First-principles data

compound & symmetry & system & theory & energy given off on taking up solid Li [eV per Li atom] & mass that the first step takes up as Li [%] \\
\hline
La2PI2 & P-3m1 & species: Li & r2SCAN+D4 & 0.41 & 1.2 \\